Calculated properties

## Sc₄CSeS₂ (F222, orthorhombic)
r²SCAN results
D_calc: 4.001 g/cm³
mean nearest-neighbour (NN) spacing: 2.438 Å

## Ga₂S₃ (I4₁md, tetragonal), -1% uniaxial strain along [001]
mTASK results
reciprocal of the direction-averaged inverse hole effective mass: 0.775 m₀

## NbRuMo₄ (Cmmm, orthorhombic)
HSE06 results
electronic density of states near the Fermi level (within about 0.2 eV): 0.645 states/eV per atom
Hill-averaged shear modulus GH: 120.5 GPa
Young's modulus (Voigt–Reuss–Hill average): 315.1 GPa
Poisson's ratio νH in the Hill approximation: 0.308
longitudinal wave speed cL in a polycrystal: 6.468 km/s
transverse elastic wave velocity in the polycrystal: 3.410 km/s

## Ba2SnBi5 (I4mm)
PBEsol results
D_calc: 9.139 g/cm³
mean nearest-neighbour (NN) spacing: 3.328 Å
cell length a: 7.111 Å
unit-cell parameter c: 10.34 Å
mean bond length between the Sn site and its 4 nearest neighbours: 3.191 Å